DFT results

We ran HSE06 on SrCuSi (I41md) (remark: without LO-TO splitting) and found that its highest zone-center phonon frequency is 262 cm⁻¹.